Computed values

compound, symmetry, case, functional, remark, result
clean α-Al₂O₃(0001) surface, -, "band of the C-H stretch of CH3 bonded to Si (the lower in wavenumber of 2 such; one mode per cell) at the reacting site after the step SiMe3Cl → SiMe3* + Cl*, cell covering 1.4 square nanometres", rev-vdW-DF2, "other bonds also changed, which the equation doesn't show; the product may have lower forms", mean bond length ⟨r⟩ of the stretching bonds 1.123 Å
OH adsorbed on Si-terminated Mo₃Si(110) with 14.8 × 10¹⁴ atoms/cm² of predeposited Si, -, 1.35 nm² of surface per periodic cell, rev-vdW-DF2, this method missed its lab check on clean surfaces; the layer has a lower arrangement that the search missed, energy of formation from H₂O(g) and H₂(g) -0.94 eV; adsorption energy penalty vs. the clean surface (positive = weaker binding) -0.15 eV
amorphous Ta₂O₅ with a surface OH density of 4.7 nm⁻², -, "Al atom (in AlCl; bonded to Cl, and to 3 O of the surface) of the adsorbed product of the step O-H* + O-AlMeCl* → (O)2AlCl* + CH4 (earlier: AlMe2Cl monomer binds at O-H and loses Me as CH4), at a coverage of 0.79/nm²", r2SCAN on r2SCAN+rVV10 geometries, "one small patch, and a learned potential made the glass; the surface is metastable, as it has a lower form; the product may have lower forms", "ground-state QTAIM charge of Al 2.45 e; final-state partial charge on Al from Bader analysis, including the charge of the core hole 2.84 e; number of electrons gained by the adsorbate on core-hole formation from Bader analysis, which overestimates the charge transfer 0.40"
the reaction HCHO* → CH2* + O* on Ir(111) precovered with 7.8 Cl per nm², -, 1.03 nm² cell, r2SCAN+rVV10//rev-vdW-DF2, "the same calculation in rev-vdW-DF2 missed its lab check on clean surfaces' barriers; the layer rearranges into a higher form than its reference, and a lower one may exist; the barrier may be too high, as the path starts above the reactants' lowest state; the search may have missed a lower arrangement of the layer; a lower path, on which other bonds change too, may exist", reverse E_a relative to isolated adsorbed products 1.62 eV
bare GaAs(110), -, "surface As atom (bonded to 3 Ga, and to Al of the adsorbate; 0.2 Å below the adsorbate-free surface's top heavy atom) beside intact adsorbed AlEt3, coverage 0.74 per nm²", PBEsol ΔSCF on r2SCAN+rVV10 geometries, "its lab check passed, but had no case like this; partly dissociated, with a bond stretched by over 18%", As 3d5/2 CLS relative to the substrate component 0.20 eV
H-covered 3C-SiC(001)(2×1), -, "reaction H(g) + H* → H2(g) (abstraction by a radical) at a surface Si atom, cell cross-section 1.52 nm² parallel to the surface", r2SCAN+rVV10, this method missed its lab check on barriers; no saddle was found, energy barrier measured from the start of the path 0.00 eV
cadmium sulfide (CdS), F4̄3m, "sheared along [11̄0] on (111), cell otherwise free to relax", DFT-r2SCAN, -, relative volume change at 38.5% shear strain -8.0 %
unfunctionalized NiAl(110), -, "ordered monolayer of the amine C6H7N (R-NH2 → RNH2*, R = phenyl), 4.33 molecules/nm², 2 per cell", optB88-vdW on rev-vdW-DF2 geometries, this kind of calculation missed its lab check; such changes were mostly too negative; noisy by about 0.05 eV, ΔΦ -2.12 eV
Ir3 Li1, Imm2, -, LAK, not checked against measurements, A_FS (sum of spin-up and spin-down) 38.9 Å⁻²; average carrier speed at the Fermi level 6.18 ×10⁵ m/s; DOS at E_F 0.620 states/(eV atom)
the reaction SiH3CH3* → SiH2CH3* + H* on Si-terminated MnP-type RhSi(011) (axes b < a < c) precovered with 8.8 CH3 per nm², -, 1.58 nm² cell, optB88-vdW//rev-vdW-DF2, "the same calculation in rev-vdW-DF2 missed its lab check on clean surfaces' barriers; the layer has a lower arrangement that the search missed; the barrier may be too high, as the path starts above the reactants' lowest state; counts from the reactant's rearranged layer; the top may be too high, as its layer is in a higher form than the reactant's; the search may have missed a lower arrangement of the layer; it binds differently on the clean surface", "E_TS(covered) − E_TS(clean), both relative to the gas phase 1.46 eV"
"OH/H₂O-terminated AlN(0001) (3:1, one adsorbate on each top Al atom)", -, "C atom (bonded to 3 H and N; one of 8 alike) of intact adsorbed Hf(NMe2)4, at a coverage of 1.00/nm²", PBEsol ΔSCF on r2SCAN+rVV10 geometries, "its lab check passed, but had no case like this; the slab has an unscreened polarization field; the surface is metastable, as it has a lower form; the slab's own field lowers the top's lines by roughly 0.55 eV against the substrate's; at best metastable, as a reacted form is lower", "C 1s binding energy (referenced to the vacuum level of the adsorbate-free surface, calibrated to one measured line) 290.24 eV"
wurtzite-type Al₀.₇₅Sc₀.₂₅N containing Hf at 6.25% of cation sites and charge-balancing cation vacancies at 2.08% of cation sites, -, "+1% biaxially strained (0001) film, disorder represented by a single Al₃₂Sc₁₂Hf₃N₄₈ SQS, concerted polarization flip through the flat-layered hexagonal structure", r2SCAN+rVV10, not checked against measurements, "polarisation switching barrier 146.3 meV per formula unit; ΔE(reversed − initial), same dopant site occupancy 9.0 meV per formula unit; P_s = ΔP/2 along the c axis 94.7 μC/cm2"
wurtzite (B4) ZnO with a bare (101̄0) surface, -, "surface O atom (bonded to 3 Zn, and to Zr of the adsorbate; 0.1 Å above the adsorbate-free surface's top heavy atom; one of 2 alike) beside the adsorbed product of the step ZrCp(NMe2)3 → Zr(C5H5)(NMe2)2* + NMe2*, at a coverage of 0.75/nm²", HSE06 ΔSCF on r2SCAN+rVV10 geometries, "its lab check passed, but had no case like this; the product may have lower forms", "O 1s binding energy (referenced to the vacuum level of the adsorbate-free surface, calibrated to one measured line) 535.49 eV; O 1s CLS relative to the substrate component 0.12 eV"
amorphous In-Ga-Zn-O (In:Ga:Zn = 2:3:1), -, "Zn atom (bonded to 4 O at 1.95 to 1.99 Å), non-defective cell, melt-quench realization 5", r2SCAN with semicore states, such values missed their lab check; a learned potential made the glass, nuclear quadrupole coupling constant C_Q of ⁶⁷Zn 21.4 MHz
amorphous In-Ga-Zn-O (In:Ga:Zn = 3:2:1), -, "In atom (neighbours O at 2.06, 2.16, 2.21, 2.29, 2.35, 2.40 and 2.48 Å; nearest metal Zn at 2.88 Å; 4.09 Å from the defect) at an O vacancy holding one H (charge 0; as H on metal; the missing O was bonded to 4 In; nearest metals In at 2.1 Å, In at 2.1 Å, In at 2.1 Å, In at 2.6 Å and In at 2.9 Å)", DFT-r2SCAN, a learned potential made the glass; it may ionize in a larger cell; this form is never the stable one in HSE06, s-projected atomic spin population (PAW sphere) 0.005 electrons; l = 1 projected spin population in the atom's PAW augmentation sphere 0.002 electrons; d-orbital spin population in the atom's PAW sphere 0.001 electrons
C-for-Si substitution in the near-interface region of SiO₂ on polar-oriented 4H-SiC, -, "interface 2 (SiO₂ on the carbon face, (0001̄), of 4H-SiC), 6.4 Å into the 4H-SiC", DFT-HSE06, one site in one model; shallow levels aren't counted, q (stable for all E_F in the 4H-SiC gap) 0.00 e
HBr adsorbed on Al-terminated D023-ZrAl3(110), -, -, optB88-vdW//rev-vdW-DF2, the same calculation in rev-vdW-DF2 missed its lab check on binding energies, free energy of adsorption with harmonic vibrational contributions at 200 °C and 10 Pa 0.66 eV; free energy of adsorption with harmonic vibrational contributions at 300 °C and 10 Pa 0.87 eV; free energy of adsorption with harmonic vibrational contributions at 400 °C and 10 Pa 1.07 eV
transition state of the gas-phase abstraction reaction between Ta(CH₃)₃Cl₂ and GeH₃ to give Ta(CH₃)₃Cl and GeH₃Cl, -, reaction path with 2S+1 = 2, ωB97X-D3(BJ), a structure keeps a stray imaginary mode, Ta-Cl distance (breaking bond) 2.63 Å; Mayer bond index of the breaking Ta···Cl bond 0.39; length of the developing germanium–chlorine bond 2.23 Å; Mayer bond order of the forming Ge-Cl bond 0.79
amorphous In-Zn oxide (In:Zn = 1:1), -, "O atom (of a hydroxyl; neighbours Zn at 2.03 Å (which has 5 O), In at 2.27 Å (6 O), In at 2.36 Å (5 O); H at 0.984 Å; 0.98 Å from the defect) at interstitial H (charge +1; as a hydroxyl; nearest metals Zn at 2.5 Å, Zn at 2.6 Å, Zn at 2.6 Å, In at 2.6 Å and In at 2.8 Å), 1 eV broadening, energy scale calibrated to ZnO's measured peak", r2SCAN with a full core hole, not checked against measurements; a learned potential made the glass, "cross section at the 1st of 3 maxima in the O K-edge NEXAFS spectrum 0.87 Mb; σ_peak (O K-edge, 2nd of 3 peaks) 0.96 Mb; σ_peak (O K-edge XAS, peak 3 of 3) 1.11 Mb"
reaction AlCpI* → AlI* + (Cp)* on Al/Cu-terminated θ-CuAl2(101), -, -, harmonic transition-state theory on r2SCAN+rVV10//rev-vdW-DF2, the same calculation in rev-vdW-DF2 missed its lab check on barriers, "200 °C forward rate constant, log10(k/s⁻¹) 8.6; 300 °C forward rate constant, log10(k/s⁻¹) 9.2; 400 °C forward rate constant, log10(k/s⁻¹) 9.7; log10 of the reverse reaction rate per site in s⁻¹ at unit coverages and 300 °C 8.7"
flat-held layered hexagonal AlN containing P substituents on 2.08% of anion sites, -, "no external stress, supercell composition Al₄₈PN₄₇", DFT (LDA), not checked against measurements, total energy difference with respect to the wurtzite phase 207.5 meV per formula unit
bixbyite indium oxide, Ia3̄, "defect pair of substitutional N on the O site and an In vacancy defect, charge 0, spin 1, on the In site with 6 O at a mean 2.19 Å, about C1 symmetry, nucleus: In with 6 O at 2.12 to 2.22 Å, 4.91 Å from the atom with the most spin", DFT-HSE06, the isotropic part lacks core polarization, A_iso(¹¹⁵In) 4.85 MHz; anisotropic ¹¹⁵In hyperfine interaction constant b (A∥ = a + 2b) 0.54 MHz
Pt(111) (clean surface), -, "ordered monolayer of the amine C4H11N (R-NH2 → RNH2*, R = butyl), 5 molecules/nm², 1 per cell", rev-vdW-DF2, this kind of calculation missed its lab check; such changes were mostly too negative, ΔΦ -3.66 eV
fcc Cu Σ5(210)[001] STGB (Ta on a host site at the boundary), -, "uniaxial tensile strain along the GB normal at 0 K with fixed transverse dimensions, one tantalum atom per 0.14 nm² of GB, bicrystal of 30 sites, 3.6 Å wide at its narrowest, 12 Å between GBs, strain measured from the undoped bicrystal's length", DFT-r2SCAN, not fully relaxed, largest void radius at 30% strain (measured to the nearest nucleus) 2.8 Å; maximum relative lateral slip of neighbor atoms at 30% strain 0.3 Å